1. filled skutterudite SrFe4Sb12, Ru substitutional on Fe (RuFe), 25% Ru-doped: PBE net μ_spin per cell 1.923 μ_B, largest local magnetic moment (spin contribution) 0.734 μ_B
2. Sb4Se3Te3 in Cm, sheet, 3 layers: r2SCAN+D3(BJ) cleaving energy 0.31 J/m^2
3. HfTa2Mo2C5 in No. 12: PBE shortest interatomic distance 2.151 angstrom
4. InGaAl2O6 in R3, neutral Al vacancy (site 2 of 2), 40-atom cell: AM05 theoretical largest E_g near the Fermi energy 2.409 eV, theoretical HOMO-LUMO gap 0.000 eV